Computed values

1. hexagonal ZnAgSc in P6_3/mmc, no. 194: r²SCAN Vzz at the Sc nucleus -0.82 ×10²¹ V/m², scandium electric field gradient (EFG) asymmetry parameter 0.00, magnitude of the Sc quadrupole coupling constant 4.38 MHz, frequency of the uppermost Sc NQR line 0.938 MHz, Vzz at the Ag nucleus 14.5 ×10²¹ V/m², silver electric field gradient (EFG) asymmetry parameter 0.00
2. trigonal CdCeKCl6 in P-31c, no. 163: r2SCAN+U Vzz at the Cl nucleus 5.23 ×10²¹ V/m², chlorine electric field gradient (EFG) asymmetry parameter 0.99, magnitude of the Cl quadrupole coupling constant 10.3 MHz, frequency of the uppermost Cl NQR line 5.96 MHz
3. hexagonal ZnBaOSe in P6_3mc, no. 186: r²SCAN Vzz at the Ba nucleus 11.0 ×10²¹ V/m², barium electric field gradient (EFG) asymmetry parameter 0.00, magnitude of the Ba quadrupole coupling constant 62.7 MHz, frequency of the uppermost Ba NQR line 31.4 MHz, Vzz at the Zn nucleus -7.18 ×10²¹ V/m², zinc electric field gradient (EFG) asymmetry parameter 0.00
4. trigonal YLaTeO6 in P-31c, no. 163: r²SCAN Vzz at the La nucleus -0.055 ×10²¹ V/m², lanthanum electric field gradient (EFG) asymmetry parameter 0.00, magnitude of the La quadrupole coupling constant 0.276 MHz, frequency of the uppermost La NQR line 0.059 MHz, Vzz at the Y nucleus 10.2 ×10²¹ V/m², yttrium electric field gradient (EFG) asymmetry parameter 0.00
5. monoclinic C7H3AgN2O2S in P2_1/c, no. 14: r2SCAN+rVV10 Vzz at the Ag nucleus 10.9 ×10²¹ V/m², silver electric field gradient (EFG) asymmetry parameter 0.29, Vzz at the S nucleus 19.4 ×10²¹ V/m², sulfur electric field gradient (EFG) asymmetry parameter 0.50, magnitude of the S quadrupole coupling constant 32.6 MHz, frequency of the uppermost S NQR line 16.9 MHz
6. orthorhombic Y5Ca in Amm2, no. 38: r²SCAN Vzz at the Ca nucleus -0.52 ×10²¹ V/m², calcium electric field gradient (EFG) asymmetry parameter 0.01, magnitude of the Ca quadrupole coupling constant 0.517 MHz, frequency of the uppermost Ca NQR line 0.111 MHz
7. (H3O)K(HSO4)2 in P21/c: r²SCAN Vzz at the K nucleus 1.59 ×10²¹ V/m², potassium electric field gradient (EFG) asymmetry parameter 0.48, magnitude of the K quadrupole coupling constant 2.31 MHz, frequency of the uppermost K NQR line 1.20 MHz
8. Tc2Br8F in P-1: r2SCAN+rVV10 Vzz at the Tc nucleus -8.20 ×10²¹ V/m², technetium electric field gradient (EFG) asymmetry parameter 0.18, magnitude of the Tc quadrupole coupling constant 25.6 MHz, frequency of the uppermost Tc NQR line 4.25 MHz, Vzz at the F nucleus 17.2 ×10²¹ V/m², fluorine electric field gradient (EFG) asymmetry parameter 0.15
9. rhombohedral SnRh4Sc3 in R-3m, no. 166: r²SCAN Vzz at the Sn nucleus 0.43 ×10²¹ V/m², tin electric field gradient (EFG) asymmetry parameter 0.00
10. orthorhombic FeNaPO4 in Pnma, no. 62: r2SCAN+U Vzz at the P nucleus 1.06 ×10²¹ V/m², phosphorus electric field gradient (EFG) asymmetry parameter 0.00
11. monoclinic AgRhSr3 in P2_1/c, no. 14: r²SCAN Vzz at the Rh nucleus -1.84 ×10²¹ V/m², rhodium electric field gradient (EFG) asymmetry parameter 0.96, Vzz at the Ag nucleus -5.58 ×10²¹ V/m², silver electric field gradient (EFG) asymmetry parameter 0.49
12. triclinic NbSeSCl2 in P-1, no. 2: r2SCAN+rVV10 Vzz at the Nb nucleus 7.51 ×10²¹ V/m², niobium electric field gradient (EFG) asymmetry parameter 0.20, magnitude of the Nb quadrupole coupling constant 58.1 MHz, frequency of the uppermost Nb NQR line 9.65 MHz, Vzz at the Se nucleus 43.1 ×10²¹ V/m², selenium electric field gradient (EFG) asymmetry parameter 0.26
13. Sr2SnAs2 in P4/mbm: r2SCAN+rVV10 Vzz at the As nucleus -23.1 ×10²¹ V/m², arsenic electric field gradient (EFG) asymmetry parameter 0.72, magnitude of the As quadrupole coupling constant 174 MHz, frequency of the uppermost As NQR line 93.9 MHz
14. orthorhombic SnMn2PbO8 in Cmmm, no. 65: r2SCAN+U Vzz at the Sn nucleus 6.86 ×10²¹ V/m², tin electric field gradient (EFG) asymmetry parameter 0.13
15. Tc3Se4F in P-1: r2SCAN+rVV10 Vzz at the F nucleus 13.3 ×10²¹ V/m², fluorine electric field gradient (EFG) asymmetry parameter 0.02
16. trigonal Y3SiS2 in P-3m1, no. 164: r²SCAN Vzz at the Si nucleus 0.77 ×10²¹ V/m², silicon electric field gradient (EFG) asymmetry parameter 0.00, Vzz at the S nucleus -1.19 ×10²¹ V/m², sulfur electric field gradient (EFG) asymmetry parameter 0.00, magnitude of the S quadrupole coupling constant 1.99 MHz, frequency of the uppermost S NQR line 0.995 MHz